According to PBEsol, at 300 K with vibrations, Li3Pd4In4 (Pm) has a mean atomic volume at T = 300 K from the PBEsol functional with lattice vibrations of 17.48 Å3/atom.